First-principles data

Q: What does r²SCAN+rVV10 give for Ge2SnCl7F (Cm, no. 8)?
A: The E_f is -1.18 eV per atom.